Computed values

Formula, Symmetry, System, expt., Method, Remark, Result
RuV2NbO8, C2/m, -, -, DFT-PBE, -, magnetic moment 0.08 Bohr magnetons per atom
In6PAs3Sb2, P3m1, -1.2% biaxial strain in the (0001) plane, -, DFT-PBEsol, -, DOS near E_F (about ±0.4 eV) 0.468 states/eV per atom
Ca3GeS, Pm-3m, -, -, DFT (LDA), -, enthalpy of formation -1.01 eV atom⁻¹
CaSe3, "Pmm2, no. 25", -, -, PBE+D3(BJ), -, enthalpy of formation -0.90 eV atom⁻¹
InS, -, sheet, -, DFT (LDA), without LO-TO splitting, highest-frequency Γ mode without LO–TO splitting 297 cm⁻¹
LaBiAl2O6, "I-42m, no. 121", "+1.5% uniaxial strain along [100], other dimensions held", -, DFT-PBEsol, doubtful, hole effective mass (harmonic mean over directions) 1.323 m₀
magnesium silicon arsenide, "R-3m, no. 166", +2% biaxial strain in the (0001) plane, -, DFT-PBE, without LO-TO splitting, highest-frequency Γ mode without LO–TO splitting 265 cm⁻¹
Sc4Te, "P-42_1c, no. 114", -, -, PET-OMat-S (machine-learned potential), without LO-TO splitting, highest-frequency Γ mode without LO–TO splitting 251 cm⁻¹
barium hexafluorogermanate, "R-3m, no. 166", +2.4% biaxial strain in the (0001) plane, -, DFT-PBE, without LO-TO splitting, highest-frequency Γ mode without LO–TO splitting 584 cm⁻¹
indium, "I4/mmm, no. 139", -, "bulk modulus = 41.6 GPa (tetragonal, single crystal, 298 K, Reuss value from single-crystal elastic constants)", PBE+D3, -, bulk modulus K 39 GPa
TiNbGe2, Pmm2, on the lattice of TiVGe2, -, DFT-PBE, -, DOS near E_F (about ±0.2 eV) 0.493 states/eV per atom; ⟨v_F⟩ 5.328 10⁵ m/s
rock-salt ZnO, Fm-3m, "+1% biaxial strain in the (001) plane, other dimensions held", -, rigid-ion Morse (force field), -, lowest optical phonon frequency at Γ (imaginary shown as negative) 293.4 cm⁻¹